monoclinic Rb₂SrSn₂S₄ (space group C2/m, No. 12), +1% (001) biaxial strain; r2SCAN; E_strained − E_unstrained 0.867 meV per atom; mean in-plane normal stress in the tension-positive convention 0.493 GPa
monoclinic copper germanium sulphide, -1% (100) biaxial strain; PBEsol; E_strained − E_unstrained 2.071 meV per atom; mean in-plane normal stress in the tension-positive convention -1.715 GPa
monoclinic AlGaNb₂O₈ (space group Cm, No. 8), +1% strain along the [001] axis, no transverse cell relaxation; PBEsol; E_strained − E_unstrained 1.005 meV per atom; axial stress under uniaxial loading (tensile positive) 3.030 GPa
tetragonal cesium monouranate (space group I4/mmm, No. 139), +2.25% (001) biaxial strain; optB88-vdW; E_strained − E_unstrained 9.018 meV per atom; mean in-plane normal stress in the tension-positive convention 3.121 GPa
MgSc2Fe (space group P4/mmm), +2% biaxial strain in the (001) plane; HSE06 (remark: doubtful); E_strained − E_unstrained 7.179 meV per atom
tetragonal TaFeGa₅ (space group P4/mmm, No. 123), -0.75% (001) biaxial strain; PBEsol; E_strained − E_unstrained 0.952 meV per atom; mean in-plane normal stress in the tension-positive convention -1.389 GPa
triclinic C₇H₃ClN₂O₂ (space group P1̄, No. 2), +1.6% strain along the [010] axis, no transverse cell relaxation; r²SCAN+D3(BJ); E_strained − E_unstrained 0.131 meV per atom; axial stress under uniaxial loading (tensile positive) 0.186 GPa
MgRh4CoGa2 (space group P4/mmm), +1.2% shear strain between [001] and [110]; r2SCAN (remark: doubtful: the cells may be in different spin or electronic states, so their differences needn't come from the stated change); E_strained − E_unstrained -1.106 meV per atom
triclinic C₁₈H₄Cl₄As₄S₄ (space group P1̄, No. 2), +1.5% uniaxial deformation along [001]; r²SCAN+D4; E_strained − E_unstrained 0.398 meV per atom; axial stress under uniaxial loading (tensile positive) 0.522 GPa
stannite CZGSe (space group I4̄2m, No. 121), +1% (100) biaxial strain; r2SCAN; E_strained − E_unstrained 1.098 meV per atom; mean in-plane normal stress in the tension-positive convention 0.799 GPa
Ga3In4As4Sb3 (space group R3m), -2% biaxial strain in the (0001) plane; r2SCAN; E_strained − E_unstrained 9.142 meV per atom; mean in-plane normal stress in the tension-positive convention -2.628 GPa
monoclinic lanthanum orthoniobate, +0.75% shear deformation between [100] and [010]; PET-MAD-S 1.6+D3(BJ) (machine-learned potential); E_strained − E_unstrained 0.120 meV per atom; shearing stress 0.364 GPa
tetragonal BZO (space group I4/mcm, No. 140), +6.75% shear deformation between [110] and [001]; PBEsol; E_strained − E_unstrained 17.79 meV per atom; shearing stress 5.919 GPa
monoclinic Sc₂GeO₅ (space group C2/c, No. 15), -2% uniaxial deformation along [010]; PBEsol; E_strained − E_unstrained 2.826 meV per atom; axial stress under uniaxial loading (tensile positive) -3.569 GPa
orthorhombic manganese sulphate (space group Cmcm, No. 63), +4.5% shear deformation between [010] and [100]; MACE-MPA-0 (machine-learned potential); E_strained − E_unstrained 1.934 meV per atom; shearing stress 1.070 GPa
orthorhombic Sc₃In₂N₅ (space group Immm, No. 71), (100) biaxial strain, ε_∥ = +3%, ε_⊥ = 0; r2SCAN; E_strained − E_unstrained 30.71 meV per atom; mean in-plane normal stress in the tension-positive convention 12.89 GPa
cubic TiAl₇ (space group Fm3̄m, No. 225), (001) biaxial strain, ε_∥ = +2%, ε_⊥ = 0; PET-OMat-S (machine-learned potential); E_strained − E_unstrained 8.049 meV per atom; mean in-plane normal stress in the tension-positive convention 3.614 GPa
Cr3Si-type Nb₃Pt, -3% (110) biaxial strain; PET-OMat-S (machine-learned potential); E_strained − E_unstrained 34.51 meV per atom; mean in-plane normal stress in the tension-positive convention -11.12 GPa
rhombohedral Pt₃Cu₄ (space group R3m, No. 160), +2% (0001) biaxial strain; PET-OMat-S (machine-learned potential); E_strained − E_unstrained 10.52 meV per atom; mean in-plane normal stress in the tension-positive convention 5.858 GPa
tetragonal Ti₈Fe₆IrPt (space group I4/mmm, No. 139), -3% (110) biaxial strain; PET-MAD-S 1.6 (machine-learned potential); E_strained − E_unstrained 22.07 meV per atom; mean in-plane normal stress in the tension-positive convention -8.242 GPa
monoclinic Rb₃KZn₂Pb₂ (space group Pm, No. 6), -1.5% (001) biaxial strain; PET-OMAD-S (machine-learned potential); E_strained − E_unstrained 0.775 meV per atom; mean in-plane normal stress in the tension-positive convention -0.178 GPa
tetragonal Ni₄SnSb (space group P4mm, No. 99), +3% shear deformation between [001] and [110]; MACE-MPA-0 (machine-learned potential); E_strained − E_unstrained 0.558 meV per atom; shearing stress 0.418 GPa
A15 Cr₃Pt (space group Pm3̄n, No. 223), +2.25% (111) biaxial strain; PET-OMat-S (machine-learned potential); E_strained − E_unstrained 3.015 meV per atom; mean in-plane normal stress in the tension-positive convention 1.641 GPa
monoclinic TiHf₂NbO₈ (space group Cm, No. 8), +2.4% uniaxial deformation along [001]; SevenNet-l3i5 (machine-learned potential); E_strained − E_unstrained 4.606 meV per atom; axial stress under uniaxial loading (tensile positive) 4.593 GPa